Simulation summary

When a (52-70)-oriented rhombohedral Mg9Zn3GeSe13 surface (R3, rhombohedral) is calculated with r2SCAN meta-GGA, the γ_surf is 0.44 J/m^2.
When the (100) surface plane of monoclinic Pb13Bi10Te15 (lead bismuth telluride) (C2/m, monoclinic) is calculated with r²SCAN+rVV10, the γ_surf is 0.33 J/m^2.
When the (0001) surface of Zr3Ta8C7 (P-3m1) is calculated with r2SCAN meta-GGA, the γ_surf is 3.07 J/m^2.
When the (10-2) surface of Na2Sr4(O2)5 (C2/m) is calculated with r2SCAN meta-GGA (remark: perhaps lowered by a distortion), the γ_surf is 0.42 J/m^2.
We ran r2SCAN meta-GGA on the (100) surface plane of cubic CaIrGe3 (calcium iridium germanide) (Pm-3n, cubic) and found that its γ_surf is 0.95 J/m^2.
When the (010) surface of ZrIrGa2 (Cmcm) is calculated with r2SCAN meta-GGA, the γ_surf is 1.50 J/m^2.
When the (010) surface of ZrAs2 (Pnnm) is calculated with r2SCAN meta-GGA, the γ_surf is 1.14 J/m^2.
We ran r²SCAN+rVV10 on the (111) surface of CeThO4 (I41/amd) and found that its γ_surf is 1.29 J/m^2.